Simulation summary

| formula | space group | system | method | remark | formation enthalpy [eV per atom] |
|---|---|---|---|---|---|
| PdTaNbSe6 | Cm, no. 8 | sheet, 1 monolayer | rVV10 | doubtful: it includes the strain energy of another functional's geometry | -0.50 |
| ScGa3O6 | R-3, no. 148 | - | MACE-MPA-0+D3(BJ) (machine-learned potential) | - | -2.41 |